{"compound": "PdAl₅ intermetallic", "space_group": "I4/mcm, no. 140", "method": "r2SCAN", "density [g/cm³]": 3.98, "energy above competing phases [meV/atom]": 30, "cohesive energy [eV/atom]": 3.98, "states at Fermi level [per eV per atom]": 0.20}